Simulation summary

Q: What does DD-RSH-CAM give for an Y_Al center in sapphire (alumina) (remark: this charge state isn't settled)?
A: The closest yttrium–oxygen distance, charge state +2 is 2.00 Å and the Y dopant offset from the lattice site at q = +2 is 0.51 Å.